1. Hf₄ZnIn₃ (space group #139): PET-OMat-S (machine-learned potential) E_f -0.2 eV/atom
2. MoNi₃ (space group #59): GAM E_f 0.0 eV/atom
3. Ti₅Co₆Ni (space group #71): PBEsol E_f -0.4 eV/atom
4. Rb6OSe2 (space group P-3m1): HSE06 E_f -1.1 eV/atom